Calculated properties

## YGaN2 (space group P-4m2, #115)
PET-MAD-S 1.6 (machine-learned potential) results
E_form: -1.01 eV per atom

## ScYAl2N4 (space group P4mm, #99)
MACE-MPA-0+D3(BJ) (machine-learned potential) results
E_form: -1.48 eV per atom

## HfNbC (space group R3m, #160)
r2SCAN+SOC results
remark: doubtful: it includes the strain energy of another functional's geometry
E_form: -0.65 eV per atom

## TaIrCo2 (space group P4/mmm, #123)
PBE results
E_form: -0.37 eV per atom

## Hf2Si (dihafnium silicide) (space group I4/mcm, #140)
SevenNet-l3i5 (machine-learned potential) results
E_form: -0.74 eV per atom
expt.: formation enthalpy = -0.65 eV/atom (298 K)

## Cd2TeS (space group Cm)
PET-OMAD-S (machine-learned potential) results
E_form: -0.47 eV per atom

## HfMoSi (space group P3m1)
LDA results
E_form: -0.12 eV per atom

## Ni3P (trinickel phosphide) (space group P6_322, #182)
PBE results
E_form: -0.17 eV per atom
expt.: Ni3P (I-4): formation enthalpy = -50.2 kcal/mol (298 K)

## RuIrGeTi (space group P4mm)
AM05 results
E_form: -0.51 eV per atom

## BeMoO4 (beryllium molybdate) (space group F-43m, #216)
LDA results
E_form: -2.50 eV per atom

## scheelite calcium tungsten oxide
PBEsol results
E_form: -2.70 eV per atom
expt.: formation enthalpy = -1641 kJ/mol (tetragonal)

## K7NaO4 (space group P-43m, #215)
PBE results
E_form: -1.01 eV per atom

## TiTaGe2 (space group R-3m, #166)
r2SCAN results
E_form: -0.27 eV per atom

## chalcopyrite silver aluminium sulfide
LDA results
E_form: -0.84 eV per atom

## TiMoN (space group I-4m2, #119)
PBE results
remark: doubtful: it includes the strain energy of another functional's geometry
E_form: -0.93 eV per atom

## CuPt-ordered InGaP2 (space group R3m)
LDA results
remark: doubtful: it includes the strain energy of another functional's geometry
E_form: -0.28 eV per atom

## A15 V3Au
r2SCAN results
E_form: -0.07 eV per atom

## IrO2 (space group P42/mnm)
PBEsol results
E_form: -0.88 eV per atom
expt.: formation enthalpy = -242.7 kJ/mol (298.15 K)

## AlGa2N2P (space group I-4m2, #119)
PBEsol results
E_form: -0.64 eV per atom

## TiWAl2 (space group P4/mmm, #123)
r2SCAN results
E_form: -0.17 eV per atom

## InAl3N2As2 (space group P-4m2, #115)
r2SCAN results
E_form: -0.67 eV per atom

## Pb2MgSe2Te (space group I4/mmm, #139)
LDA results
E_form: -0.62 eV per atom

## TiSiC2 (space group P3m1, #156)
LAK results
remark: doubtful: it includes the strain energy of another functional's geometry
E_form: -0.18 eV per atom

## RuCoSi (space group F-43m, #216)
PBEsol results
E_form: -0.06 eV per atom